DFT results

Fe₂PtCo₉ in P4/mmm was studied in WC, where its magnetic moment equals 1.57 μB per atom.